DFT results

1. karelianite (vanadium sesquioxide), biaxially strained by -3.6% in the (10-10) plane: HSEsol net spin moment 0.80 μB/atom